Calculated properties

DD-PBE0 on HSE06 geometries run on wurtzite GaN in P63mc, As on N's site next to Mn on Ga's site, charge +2, spin 1, about C3v symmetry, nucleus: Mn with 3 N at 1.80 to 1.81 Å and 1 As at 2.23 Å, part of the defect and with the most spin (remark: transition-metal guests' couplings missed their lab check; the orbital term is left out, and may be large) finished: isotropic ⁵⁵Mn HFC a_iso = -56.4 MHz, axial hyperfine constant b(⁵⁵Mn) (A∥ = A_iso + 2b) = 44.7 MHz